| Formula | Symmetry | Case | Functional | Remark | Transition level ε(+/0) measured from the VBM [eV] | Transition level ε(+/0) measured down from the CBM [eV] |
|---|---|---|---|---|---|---|
| CaAgSb | #62 | La-on-Ca substitution | r2SCAN with HSE06 band edges | further charges may be stable | 0.40 | 0.02 |